Simulation summary

At the HSE06@PBE level, SrSb2O6 in P-31m (on the lattice of CaSb2O6) shows a calculated lowest direct bandgap of 5.121 eV.
At the r2SCAN level, Al4Sb3P in P-43m shows a calculated lowest direct bandgap of 1.256 eV.
According to revTPSS, La3Si2N3O4 in Immm ((001)-plane biaxial strain: +0.75%) has a calculated lowest direct bandgap of 1.477 eV.
According to r2SCAN, LiCdPO4 in I-4 (+1.6% biaxial strain in the (110) plane, other dimensions held) has a calculated lowest direct bandgap of 4.103 eV.